Na2CaV4O12 in P4/nbm by DFT (r2SCAN) => energy above hull 0.0 meV/atom, cohesive energy 5.66 eV/atom, density 3.02 g/cm³
CdNi2F6 in P4_2/mnm by r2SCAN+U shifted to the HSE06 gap => refractive index at 589 nm (across c) 1.56, refractive index at 589 nm (along c) 1.58
LaAuZnIn in F-43m by DFT (r2SCAN) => mean Bader charge (La) 1.46 e, mean Bader charge (Au) -1.14 e, mean Bader charge (Zn) -0.35 e, mean Bader charge (In) 0.03 e
Ba5SrCa5 in P-6m2 by DFT (r2SCAN) => magnetic moment 0.00 μB per atom
ordered Hf0.25Ti0.75As0.5P0.5 in P3m1 by DFT (r2SCAN) => bulk modulus 137 GPa
Ni2PdTe6 in P-31m by r2SCAN+rVV10 => field gradient Vzz (Ni) 1.04 ×10²¹ V/m², field gradient's asymmetry (Ni) 0.00, quadrupole coupling size (Ni) 4.07 MHz, highest NQR line (Ni) 2.03 MHz, field gradient Vzz (Pd) 1.50 ×10²¹ V/m², field gradient's asymmetry (Pd) 0.00
ScPt2Ge in P63/mmc by DFT (r2SCAN) => states at the Fermi level per eV per atom of its element (Sc 3d) 0.42, states at the Fermi level per eV per atom of its element (Pt 5d) 0.17, states at the Fermi level per eV per atom of its element (Ge 4s) 0.033, states at the Fermi level per eV per atom of its element (Ge 4p) 0.33
LiRh3Cd4 in I4/mmm by DFT (r2SCAN) => mean Bader basin volume (Li) 3.5 Å³, mean Bader basin volume (Rh) 18.8 Å³, mean Bader basin volume (Cd) 17.7 Å³
Ru2ZnSi in Fm-3m by DFT (r2SCAN) => reflectance (450 nm) 42 %, reflectance (550 nm) 30 %, reflectance (633 nm) 43 %, reflectance (650 nm) 54 %
CaLaAl2Si2 in P-3m1 by DFT (r2SCAN) => states at the Fermi level 0.42 per eV per atom
Ba2Pt5Ga4 in Fmmm by DFT (r2SCAN) => nearest neighbours (Pt–Ga) 2.53 Å, nearest neighbours (Ba–Ga) 3.35 Å
Ta2NbTe6 in C2/m by r2SCAN+rVV10 => permittivity at 633 nm (ε1) 5.8, permittivity at 633 nm (ε2) 13